First-principles data

DFT (r2SCAN) gives a Ga atom (with a share of the trapped electrons; neighbours O at 1.85, 1.86 and 1.95 Å; nearest metal In at 2.62 Å; 1.54 Å from the defect) at an O vacancy (charge 0; the missing O was bonded to 2 In and 1 Ga; nearest metals Ga at 1.5 Å, In at 1.8 Å, In at 2.4 Å, Zn at 3.2 Å and Zn at 3.2 Å) in a-InGaZnO4 cooled at a rate of 3 × 10¹² K/s (remark: such values missed their lab check; a learned potential made the glass) a quadrupole coupling C_Q of ⁷¹Ga of 19.4 MHz and a field-gradient asymmetry η of 0.71.